Crystal  Case  Functional  Remark  Result
amorphous In-Ga-Zn-O (In:Ga:Zn = 1:1:4)  O atom (bonded to 4 Zn; 2.91 Å from the defect) at interstitial H (charge -1; as H on metal; nearest metals Zn at 1.8 Å, Ga at 1.8 Å, Zn at 2.2 Å, Zn at 2.5 Å and Zn at 2.7 Å)  r2SCAN  not checked against measurements; a learned potential made the glass; usually not the lowest form at this charge; without the cell's charged background, about 0.2 eV higher per unit of positive charge; with the core hole its sign may differ  initial-state O 1s binding-energy shift (relative to its element's mean in the defect-free film) -0.02 eV; initial-state O 1s binding-energy shift (relative to the same atom without the defect) -0.07 eV
amorphous In-Ga-Zn-O (In:Ga:Zn = 10:1:1)  O atom (bonded to 3 In; 3.18 Å from the defect) at an O vacancy (charge +2; the missing O was bonded to 4 In; nearest metals In at 2.2 Å, In at 2.4 Å, In at 2.7 Å, In at 2.8 Å and In at 3.5 Å)  r2SCAN  not checked against measurements; a learned potential made the glass; without the cell's charged background, about 0.2 eV higher per unit of positive charge; with the core hole its sign may differ  initial-state O 1s binding-energy shift (relative to its element's mean in the defect-free film) 0.20 eV; initial-state O 1s binding-energy shift (relative to the same atom without the defect) 0.49 eV
amorphous gallium zinc oxide with an atomic Ga:Zn ratio of 2:1  O atom (bonded to 3 Ga; 3.75 Å from the defect) at interstitial H (charge +1; as a hydroxyl; nearest metals Zn at 2.3 Å, Ga at 2.4 Å, Zn at 2.8 Å, Ga at 3.0 Å and Ga at 3.1 Å)  r2SCAN  not checked against measurements; a learned potential made the glass; without the cell's charged background, about 0.2 eV higher per unit of positive charge; with the core hole its sign may differ  initial-state O 1s binding-energy shift (relative to its element's mean in the defect-free film) 0.61 eV; initial-state O 1s binding-energy shift (relative to the same atom without the defect) -0.03 eV
amorphous In-Ga oxide (In:Ga = 1:2)  O atom (bonded to 2 In and 1 Ga; 2.75 Å from the defect) at an O vacancy holding one H (charge +1; as H on metal; the missing O was bonded to 1 In and 2 Ga; nearest metals Ga at 1.9 Å, In at 2.3 Å, Ga at 2.5 Å, Ga at 2.8 Å and Ga at 3.5 Å)  r2SCAN  not checked against measurements; a learned potential made the glass; without the cell's charged background, about 0.2 eV higher per unit of positive charge; with the core hole its sign may differ  initial-state O 1s binding-energy shift (relative to its element's mean in the defect-free film) -0.46 eV; initial-state O 1s binding-energy shift (relative to the same atom without the defect) 0.22 eV
amorphous In-Ga-Zn oxide (In:Ga:Zn = 3:1:1)  O atom (bonded to 3 In; 2.44 Å from the defect) at interstitial H (charge -1; as H on metal; nearest metals Zn at 1.6 Å, In at 1.9 Å, In at 2.3 Å, Zn at 3.0 Å and Zn at 3.5 Å)  r2SCAN  not checked against measurements; a learned potential made the glass; usually not the lowest form at this charge; without the cell's charged background, about 0.2 eV higher per unit of positive charge; with the core hole its sign may differ  initial-state O 1s binding-energy shift (relative to its element's mean in the defect-free film) -0.68 eV; initial-state O 1s binding-energy shift (relative to the same atom without the defect) -0.28 eV
amorphous Ga-Zn oxide (Ga:Zn = 1:1)  O atom (neighbours Ga at 1.85 Å (which has 4 O), Ga at 1.86 Å (5 O), Zn at 2.00 Å (4 O); 1.65 Å from the defect) at an O vacancy (charge +2; the missing O was bonded to 2 Ga and 1 Zn; nearest metals Zn at 1.8 Å, Ga at 2.0 Å, Ga at 2.4 Å, Ga at 3.0 Å and Zn at 3.2 Å)  r2SCAN  not checked against measurements; a learned potential made the glass; without the cell's charged background, about 0.2 eV higher per unit of positive charge; with the core hole its sign may differ  initial-state O 1s binding-energy shift (relative to its element's mean in the defect-free film) 0.35 eV; initial-state O 1s binding-energy shift (relative to the same atom without the defect) 0.64 eV
amorphous In2O3 (a-In2O3)  interstitial H (charge -1; with two electrons trapped on metals)  r2SCAN  not checked against measurements; a learned potential made the glass; without the cell's charged background, about 0.2 eV higher per unit of positive charge; with the core hole its sign may differ; most sites may ionize in a larger cell; some sites aren't minima in HSE06; most sites include a lasting rearrangement of the glass; most sites are probably less stable than at charge +1  initial-state O 1s binding-energy shift (averaged over the O other than a hydroxyl's within 4 Å of the defect, relative to the same atoms without it, mean over 35 sites) -0.03 eV; initial-state O 1s binding-energy shift (averaged over the O other than a hydroxyl's within 4 Å of the defect, relative to the same atoms without it, lowest of 35 sites) -0.25 eV; initial-state O 1s binding-energy shift (averaged over the O other than a hydroxyl's within 4 Å of the defect, relative to the same atoms without it, highest of 35 sites) 0.24 eV
amorphous In-Ga-Zn-O (In:Ga:Zn = 2:1:2)  O atom (bonded to 2 In, 1 Ga and 1 Zn; 3.35 Å from the defect) at interstitial H (charge -1; as a hydroxyl; nearest metals In at 2.7 Å, Zn at 2.7 Å, Zn at 2.7 Å, Ga at 2.9 Å and Zn at 3.0 Å)  r2SCAN  not checked against measurements; a learned potential made the glass; metals trap two of the electrons, and in HSE06 such forms are almost never as stable as charge +1; includes a lasting rearrangement of the glass; without the cell's charged background, about 0.2 eV higher per unit of positive charge; with the core hole its sign may differ  initial-state O 1s binding-energy shift (relative to its element's mean in the defect-free film) -0.31 eV; initial-state O 1s binding-energy shift (relative to the same atom without the defect) 0.04 eV
amorphous indium gallium oxide with an atomic In:Ga ratio of 1:5  O atom (bonded to 2 Ga; to 1 In and 2 Ga without the defect; 3.63 Å from the defect) at interstitial H (charge -1; as a hydroxyl; nearest metals Ga at 2.5 Å, Ga at 2.6 Å, Ga at 2.8 Å, Ga at 3.0 Å and Ga at 3.2 Å)  r2SCAN  not checked against measurements; a learned potential made the glass; metals trap two of the electrons, and in HSE06 such forms are almost never as stable as charge +1; includes a lasting rearrangement of the glass; without the cell's charged background, about 0.2 eV higher per unit of positive charge; with the core hole its sign may differ  initial-state O 1s binding-energy shift (relative to its element's mean in the defect-free film) -1.01 eV; initial-state O 1s binding-energy shift (relative to the same atom without the defect) -0.62 eV
amorphous InGaZnO4  O atom (bonded to 1 In, 1 Ga and 2 Zn; 2.91 Å from the defect) at an O vacancy with one H 2.7 Å away (charge -1; as H on metal; the missing O was bonded to 1 In and 3 Zn; the metals nearest to the vacant site are In at 1.4 Å, Zn at 2.2 Å, Zn at 2.4 Å, Zn at 3.0 Å and In at 3.2 Å)  r2SCAN  not checked against measurements; a learned potential made the glass; metals trap two of the electrons, and in HSE06 such forms are almost never as stable as charge +1; includes a lasting rearrangement of the glass; without the cell's charged background, about 0.2 eV higher per unit of positive charge; with the core hole its sign may differ  initial-state O 1s binding-energy shift (relative to its element's mean in the defect-free film) 0.19 eV; initial-state O 1s binding-energy shift (relative to the same atom without the defect) 0.06 eV
amorphous In-Ga-Zn-O (In:Ga:Zn = 1:4:1)  O atom (bonded to 1 In, 2 Ga and 1 Zn; 2.96 Å from the defect) at an O vacancy holding one H (charge +1; as H on metal; the missing O was bonded to 1 In and 2 Ga; nearest metals Ga at 1.8 Å, Ga at 1.9 Å, In at 2.4 Å, Ga at 3.2 Å and Ga at 3.5 Å)  r2SCAN  not checked against measurements; a learned potential made the glass; without the cell's charged background, about 0.2 eV higher per unit of positive charge; with the core hole its sign may differ  initial-state O 1s binding-energy shift (relative to its element's mean in the defect-free film) 0.53 eV; initial-state O 1s binding-energy shift (relative to the same atom without the defect) 0.11 eV
amorphous Ga2O3 (a-Ga2O3)  O atom (bonded to 3 Ga; 2.64 Å from the defect) at an O vacancy holding two H (charge 0; as two H on metals; the missing O was bonded to 3 Ga; nearest metals Ga at 1.7 Å, Ga at 2.1 Å, Ga at 2.9 Å, Ga at 3.2 Å and Ga at 3.5 Å)  r2SCAN  not checked against measurements; a learned potential made the glass; with the core hole its sign may differ  initial-state O 1s binding-energy shift (relative to its element's mean in the defect-free film) 0.05 eV; initial-state O 1s binding-energy shift (relative to the same atom without the defect) 0.28 eV
amorphous indium zinc oxide with an atomic In:Zn ratio of 1:2  O atom (bonded to 2 In and 2 Zn; 2.88 Å from the defect) at an O vacancy holding one H (charge +1; as H on metal; the missing O was bonded to 3 Zn; nearest metals Zn at 1.7 Å, Zn at 1.8 Å, Zn at 2.7 Å, Zn at 2.9 Å and Zn at 3.2 Å)  r2SCAN  not checked against measurements; a learned potential made the glass; without the cell's charged background, about 0.2 eV higher per unit of positive charge; with the core hole its sign may differ  initial-state O 1s binding-energy shift (relative to its element's mean in the defect-free film) 0.17 eV; initial-state O 1s binding-energy shift (relative to the same atom without the defect) 0.10 eV
amorphous In-Ga-Zn-O (In:Ga:Zn = 2:3:1)  O atom (bonded to 1 In, 1 Ga and 2 Zn; 3.28 Å from the defect) at interstitial H (charge -1; as H on metal; nearest metals Zn at 1.6 Å, Zn at 1.8 Å, In at 2.6 Å, Ga at 3.1 Å and Ga at 3.4 Å)  r2SCAN  not checked against measurements; a learned potential made the glass; usually not the lowest form at this charge; includes a lasting rearrangement of the glass; without the cell's charged background, about 0.2 eV higher per unit of positive charge; with the core hole its sign may differ  initial-state O 1s binding-energy shift (relative to its element's mean in the defect-free film) 0.16 eV; initial-state O 1s binding-energy shift (relative to the same atom without the defect) -0.06 eV
amorphous In-Ga-Zn-O (In:Ga:Zn = 1:2:1)  O atom (bonded to 3 In and 1 Ga; to 2 In and 1 Ga without the defect; 3.45 Å from the defect) at an O vacancy (charge +2; the missing O was bonded to 2 In, 1 Ga and 1 Zn; nearest metals In at 2.3 Å, In at 2.5 Å, Ga at 2.5 Å, Zn at 2.5 Å and In at 3.3 Å)  r2SCAN  not checked against measurements; a learned potential made the glass; without the cell's charged background, about 0.2 eV higher per unit of positive charge; with the core hole its sign may differ  initial-state O 1s binding-energy shift (relative to its element's mean in the defect-free film) 0.15 eV; initial-state O 1s binding-energy shift (relative to the same atom without the defect) 0.41 eV
amorphous Ga-Zn oxide (Ga:Zn = 1:2)  O atom (bonded to 2 Ga and 2 Zn; 2.03 Å from the defect) at an O vacancy (charge +2; the missing O was bonded to 1 Ga and 3 Zn; nearest metals Zn at 2.1 Å, Ga at 2.3 Å, Zn at 2.5 Å, Zn at 2.7 Å and Zn at 2.9 Å)  r2SCAN  not checked against measurements; a learned potential made the glass; includes a lasting rearrangement of the glass; without the cell's charged background, about 0.2 eV higher per unit of positive charge; with the core hole its sign may differ  initial-state O 1s binding-energy shift (relative to its element's mean in the defect-free film) 0.74 eV; initial-state O 1s binding-energy shift (relative to the same atom without the defect) 0.67 eV